{"formula": "Ti2Rh", "sg": "I4/mmm", "case": "r2SCAN structure", "xc": "PBEsol", "ρλ along the a axis at constant λ [×10⁻¹⁶ Ω m²]": 12.7, "ρ₀λ product along c (constant mean free path approximation) [×10⁻¹⁶ Ω m²]": 20.9, "resistivity-mean free path product ρλ in the constant-λ approximation (from the orientationally averaged conductivity) [×10⁻¹⁶ Ω m²]": 14.6}
{"formula": "HfO2:Zr (Pca2₁, Zr on 75% of cation sites)", "case": "stress-free, Zr24Hf8O64 SQS supercell, one configuration", "xc": "r2SCAN+rVV10", "volume/cation [Å3]": 33.69, "mean polar displacement of the anions from their fluorite sites [Å]": 0.288}
{"formula": "hydroxylated α-Al2O3(0001) slab bearing 15.3 bridge-bonded OH per nm²", "case": "etch step *Al + *OH + HCl(g) + H2O(g) → *Al-Cl + H2O(g) + H2O(g) (HCl turning OH into H2O, with H2O as the proton's relay), lateral cell area of 1.37 nm²", "xc": "rev-vdW-DF2//r2SCAN+rVV10", "remark": "not checked against measurements", "ΔE_rxn (separated reactants → separated products) [eV]": 0.32, "reaction energy from the separated reactants to the adsorbed products, before desorption [eV]": -0.72, "energy required to desorb both product molecules into the gas phase [eV]": 1.03}
{"formula": "monoclinic HfO2", "sg": "P21/c", "case": "F on O's site, in its lowest form at each charge", "xc": "HSE06", "remark": "not checked against measurements", "formation energy change ΔE_form at the VBM for defect charge -1 and a -1.5% hydrostatic change in cell volume [meV]": 95, "formation energy change ΔE_form at the VBM for defect charge -1 and a +1.5% hydrostatic change in cell volume [meV]": -71, "change in defect formation energy at -2% biaxial strain in the (001) plane for charge state -1, with the Fermi level at the VBM [meV]": 231, "change in defect formation energy at +2% biaxial strain in the (001) plane for charge state -1, with the Fermi level at the VBM [meV]": -216, "formation energy relative to the unstrained crystal at -1% strain under [100] uniaxial stress, charge -1, Fermi energy at the valence band edge [meV]": 90, "formation energy relative to the unstrained crystal at +1% strain under [100] uniaxial stress, charge -1, Fermi energy at the valence band edge [meV]": -87}
{"formula": "amorphous mixed oxide of indium, gallium and zinc in the atomic proportions 1:3:2", "case": "O atom (bonded to 1 In and 2 Ga; 1.74 Å from the defect) at interstitial H (charge -1; as a hydroxyl; nearest metals Zn at 2.4 Å, In at 2.7 Å, In at 2.8 Å, Ga at 2.8 Å and Ga at 3.0 Å)", "xc": "r2SCAN", "remark": "such values missed their lab check; a learned potential made the glass; it may ionize in a larger cell; metals trap two of the electrons, and in HSE06 such forms are almost never as stable as charge +1; the sign means little, as η is near 1", "C_Q(¹⁷O) [MHz]": -3.58, "quadrupolar asymmetry": 0.97}
{"formula": "amorphous mixed oxide of indium, gallium and zinc in the atomic proportions 1:2:1", "case": "O atom (neighbours Ga at 1.88 Å (which has 4 O), Ga at 1.92 Å (5 O), Zn at 2.21 Å (5 O), In at 2.31 Å (5 O); 2.72 Å from the defect) at an O vacancy holding two H (charge +1; as H2; the missing O was bonded to 2 In, 1 Ga and 1 Zn; nearest metals Zn at 2.3 Å, In at 2.3 Å, In at 2.5 Å, Ga at 2.5 Å and In at 3.3 Å)", "xc": "r2SCAN", "remark": "a learned potential made the glass; this form is never the stable one in HSE06", "local s spin magnetization inside the PAW sphere [electrons]": 0.007, "p spin population ρp inside the atom's PAW sphere [electrons]": 0.044}
{"formula": "am-InGaZnO4", "case": "O atom (bonded to 1 In and 3 Zn at 1.90 to 2.18 Å), pristine, quenched model 8", "xc": "LAK on r2SCAN geometries", "remark": "such values missed their lab check; a learned potential made the glass", "C_Q(¹⁷O) [MHz]": 0.57}
{"formula": "fluorinated monoclinic ZrO2(-111), with 18.0 F per nm²", "case": "etch step HBr(g) → Br (on 1 Zr) + H (on 1 O) (HBr splitting its H-Br bond, starting over Zr and O), periodic slab with a lateral area of 1.33 nm²", "xc": "HSE06-D3(BJ)//r2SCAN+rVV10", "remark": "not checked against measurements; a surface atom is also pulled from its site; the surface is metastable, as it has a lower form", "E(product) − E(separated reactants) [eV]": 0.80}
{"formula": "gaseous AlFBr", "case": "name: bromofluoroaluminium", "xc": "B2GP-PLYP-D3(BJ)//ωB97X-D3(BJ)", "remark": "not checked against measurements", "vertical IE [eV]": 8.92, "electron affinity at the fixed neutral geometry [eV]": 1.74, "electron affinity E(optimized neutral) − E(optimized anion) [eV]": 2.20, "vertical photodetachment energy of the anion [eV]": 2.68}
{"formula": "amorphous Ga-Zn oxide (Ga:Zn = 1:1)", "case": "H atom (of a hydroxyl; nearest O at 0.979 and 1.93 Å; its O has Ga at 1.86 Å (which has 4 O), Zn at 2.14 Å (5 O)) at interstitial H (charge -1; as a hydroxyl; nearest metals Ga at 2.3 Å, Zn at 2.5 Å, Zn at 2.8 Å, Zn at 2.9 Å and Zn at 3.0 Å)", "xc": "r2SCAN", "remark": "such values missed their lab check, which had only other elements; a learned potential made the glass; metals trap two of the electrons, and in HSE06 such forms are almost never as stable as charge +1; includes a lasting rearrangement of the glass", "C_Q(²H) [MHz]": 0.252, "quadrupolar asymmetry": 0.12}
{"formula": "gas-phase reaction HfCpCl3 + SiH3NHSiH3 → Hf(N(SiH3)2)Cl3 + CpH", "case": "second reactant: a molecular model of an imide bridge; surface modeled: silicon nitride", "xc": "transition-state theory with Eckart tunneling on ωB97M-V//ωB97X-D3(BJ)", "remark": "not checked against measurements; another of the model's groups binds in the highest saddle, which may lie too low", "log₁₀ of the rate coefficient in cm³ molecule⁻¹ s⁻¹ at 100 °C in the high-pressure limit": -33.8, "log₁₀ of the rate coefficient in cm³ molecule⁻¹ s⁻¹ at 200 °C in the high-pressure limit": -30.2, "log₁₀ of the rate coefficient in cm³ molecule⁻¹ s⁻¹ at 300 °C in the high-pressure limit": -27.8, "log₁₀ of the rate coefficient in cm³ molecule⁻¹ s⁻¹ at 400 °C in the high-pressure limit": -26.1}
{"formula": "amorphous In-Ga-Zn oxide (In:Ga:Zn = 2:3:1)", "case": "In atom (neighbours O at 2.10, 2.16, 2.20 and 2.32 Å; nearest metal Ga at 3.02 Å; 2.14 Å from the defect) with the most spin in its sphere at an O vacancy (charge +1; the missing O was bonded to 1 In, 1 Ga and 1 Zn; nearest metals Ga at 1.7 Å, Zn at 2.0 Å, In at 2.1 Å, In at 3.2 Å and Zn at 3.5 Å)", "xc": "r2SCAN", "remark": "a learned potential made the glass; this form is never the stable one in HSE06", "local s spin magnetization inside the PAW sphere [electrons]": 0.172, "p spin population ρp inside the atom's PAW sphere [electrons]": 0.099, "d component of the site-projected spin magnetisation (PAW sphere) [electrons]": 0.001}
{"formula": "surface reaction Al(CH3)3I_ads → Al(CH3)3_ads + I_ads on single-crystal Mo(110)", "xc": "rev-vdW-DF2", "remark": "further bonds break past the saddle", "d(Al–I) at the transition state for the bond being cleaved [Å]": 3.33, "ν‡ (magnitude of the imaginary frequency, fixed slab) [1/cm]": 110, "net Bader charge on the adsorbate in the activated complex [e]": -0.59, "ZPE correction to the forward barrier [eV]": -0.03}
{"formula": "orthorhombic dinickel silicide (Ni2Si)", "sg": "Pnma", "case": "diffusion of interstitial F, along [100], the slowest diffusion direction", "xc": "r2SCAN + harmonic transition-state theory", "remark": "not checked against measurements; most of the impurity would be trapped at vacancies, so a measured diffusivity would be lower", "log₁₀ D (D in m²/s) at 100 °C": -16.5, "log₁₀ D (D in m²/s) at 400 °C": -12.1, "log₁₀ D (D in m²/s) at 800 °C": -10.1, "activation energy for diffusion from the Arrhenius slope at 400 °C [eV]": 0.73, "log10 D0 (D0 in m²/s, T = 400 °C)": -6.6}
{"formula": "beta-gallium(III) oxide", "sg": "C2/m", "case": "Na_Ga, charge -1, spin 1/2, on the Ga site with 6 O at a mean 2.00 Å, about C1 symmetry, nucleus: O with 2 Ga at 1.77 to 1.78 Å and 1 Na at 2.11 Å, 3.18 Å from the atom with the most spin", "xc": "HSE06", "isotropic part of the ¹⁷O hyperfine tensor [MHz]": -3.41, "electron–nuclear dipolar coupling constant T for ¹⁷O (A∥ = A_iso + 2T) [MHz]": -3.04, "N↑ − N↓ in the atom's Voronoi cell [electrons]": 0.016, "integrated s spin density inside the atomic PAW sphere [electrons]": 0.001, "p contribution to the site's PAW-sphere spin magnetisation [electrons]": 0.015}
{"formula": "amorphous Ga-Zn oxide (Ga:Zn = 5:1)", "case": "O vacancy (charge +1; the missing O was bonded to 3 Ga; nearest metals Ga at 1.7 Å, Ga at 1.9 Å, Ga at 2.1 Å, Ga at 2.8 Å and Zn at 3.1 Å)", "xc": "LAK on r2SCAN geometries", "remark": "not checked against measurements; a learned potential made the glass; this form is never the stable one in HSE06", "standard deviation of the complete electron paramagnetic resonance line shape from hyperfine coupling to indium, gallium and hydrogen nuclei [mT]": 75.2, "rms width of the whole ESR spectrum from In, Ga and H hyperfine coupling with the dominant nucleus omitted [mT]": 9.2, "spin-density participation ratio normalised to a cell of about 170 atoms": 0.042}
{"formula": "ionizing electron–AlH3(CO) collision producing AlH3 + CO⁺ + 2e in the gas phase", "xc": "r2SCAN-D4//ωB97X-D3(BJ)", "remark": "not checked against measurements", "thermochemical reaction threshold ΔE(0 K) [eV]": 14.40}
{"formula": "bare Pt(111)", "case": "reaction Mo(cht)(CO)3 → C10H7MoO3* + H* (by C-H scission; Mo(cht)(CO)3 = tricarbonyl(cycloheptatriene)molybdenum), 1.07 nm² cell, gas at 10 Pa", "xc": "transition-state theory on rev-vdW-DF2//r2SCAN+rVV10", "remark": "this method missed its lab check on sticking probabilities; a lower, reacted state exists; assumes that the H is carried off; crowded by its periodic images; its electronic state is in doubt; the adsorbed molecule has a nearly broken bond", "common logarithm of the net per-site reaction rate in s⁻¹ at 150 °C, competition from other reactions ignored": 1.5, "common logarithm of the net per-site reaction rate in s⁻¹ at 250 °C, competition from other reactions ignored": 3.7, "common logarithm of the net per-site reaction rate in s⁻¹ at 350 °C, competition from other reactions ignored": 4.1, "common logarithm of the net per-site reaction rate in s⁻¹ at 450 °C, competition from other reactions ignored": 4.1}
{"formula": "P21/c ZrO2 with 6.25% of the cations replaced by Ge", "case": "Zr30Ge2O64 SQS supercell, one configuration, matched to the polar phase's (001) plane at +2% biaxial strain, own lowest-energy orientation", "xc": "PBEsol", "remark": "not checked against measurements", "shortest lattice parameter of the pseudocubic cell [Å]": 5.111, "intermediate pseudocubic lattice parameter [Å]": 5.133, "length of the longest pseudocubic cell edge [Å]": 5.385}
{"formula": "wurtzite aluminum nitride", "case": "V_Al, total magnetic moment 1 μB for q = -2 and 0 μB for q = -3, metastable configuration at q = -2", "xc": "HISS", "ΔQ in the one-dimensional configuration coordinate diagram (-2/-3) [amu^½ Å]": 1.32, "max. atomic displacement, -2/-3 [Å]": 0.13}
{"formula": "Si(110) surface with each topmost Si atom bonded to one H atom", "case": "etch step (*Si)(*SiH)2SiH + H2O(g) → (*Si)(*SiH)2Si(OH) + H2(g) (H2O replacing H), periodic slab with a lateral area of 1.25 nm²", "xc": "transition-state theory on HSE06-D3(BJ)//r2SCAN+rVV10 with a CCSD(T) cluster correction", "remark": "r2SCAN+rVV10 missed its lab check on barriers", "log10(r/s⁻¹) for barrier crossing per vacant site from the gas at 1 Torr and 25 °C": -25.5, "log10(r/s⁻¹) for barrier crossing per vacant site from the gas at 1 Torr and 250 °C": -13.6, "log10(r/s⁻¹) for barrier crossing per vacant site from the gas at 1 Torr and 600 °C": -7.2, "log10 of the forward rate constant (s⁻¹) at 25 °C, starting from the adsorbed reactant": -19.2}
{"formula": "bare Ru(0001) surface", "case": "O atom (bonded to 3 Ru of the surface) of reacted N2O (split into N2 (on Ru) and O (on Ru)), 0.99 nm⁻² coverage", "xc": "r2SCAN ΔSCF on r2SCAN+rVV10 geometries", "remark": "other products may be lower", "O 1s core-level binding energy (CLBE, Fermi-level reference, aligned to one measured peak) [eV]": 530.34}
{"formula": "scission of surface-bound (CH3)2NNH2 into surface-bound N(CH3)2 and NH2 on Ir(111) predosed with F to 9.7 atoms/nm²", "case": "simulation cell of 1.03 nm² in the surface plane", "xc": "rev-vdW-DF2", "remark": "this method missed its lab check on clean surfaces' barriers; the barrier may be too low, as DFT didn't follow the whole path; any barrier to entering the layer is left out", "saddle-point energy with respect to the gaseous reactant [eV]": -2.98}
{"formula": "amorphous In-Ga-Zn oxide (In:Ga:Zn = 2:2:1)", "case": "O atom (of a hydroxyl; neighbours Ga at 1.86 Å (which has 4 O), In at 2.31 Å (6 O), Zn at 2.39 Å (5 O); H at 0.973 Å; 0.97 Å from the defect) at interstitial H (charge +1; as a hydroxyl; nearest metals Ga at 2.4 Å, In at 2.5 Å, Zn at 2.8 Å, Ga at 2.9 Å and In at 3.4 Å), 1 eV broadening, energy scale calibrated to ZnO's measured peak", "xc": "r2SCAN with half a core hole", "remark": "such values missed their lab check; a learned potential made the glass", "oxygen K-edge XAS onset (0.25 Mb cross-section threshold) [eV]": 534.12, "E_centroid (O K-edge XAS, 528–548 eV) [eV]": 540.30, "energy of the 1st of 3 peaks in the oxygen K-edge X-ray absorption spectrum [eV]": 536.4, "position of the 2nd of 3 oxygen K-edge absorption peaks [eV]": 539.0, "position of the 3rd of 3 oxygen K-edge X-ray absorption peaks [eV]": 541.3}